DFT-PBEsol predicts that BeSO4 (space group I-4) (remark: without LO-TO splitting) has a top zone-centre optical mode of 1114 1/cm. DFT-PBEsol gives CdSb2 (space group I4122) (+1.5% (110) biaxial strain, out-of-plane dimension fixed) (remark: without LO-TO splitting) a top zone-centre optical mode of 168 1/cm. r2SCAN+D3(BJ)-ATM predicts that NaRhTe2 (space group R-3m) (remark: without LO-TO splitting) has a top zone-centre optical mode of 201 1/cm. DFT-r2SCAN predicts that ScGa3Al2N6 (space group P-4m2) (remark: without LO-TO splitting) has a top zone-centre optical mode of 796 1/cm. DFT-PBEsol predicts that Y6Pd2LiAg3 (space group I4mm) (remark: without LO-TO splitting) has a top zone-centre optical mode of 328 1/cm. DFT-PBEsol predicts that Co4Ti3Mn (space group Im-3m) (remark: without LO-TO splitting) has a top zone-centre optical mode of 312 1/cm. DFT-PBEsol gives Al2ZrO5 (space group Cmcm) (biaxially strained by -0.5% in the (001) plane) (remark: without LO-TO splitting) a top zone-centre optical mode of 842 1/cm. DFT-PBEsol predicts that Pt3Au6ZnHg2 (space group Cmm2) (biaxially strained by +1% in the (100) plane) (remark: without LO-TO splitting) has a top zone-centre optical mode of 165 1/cm.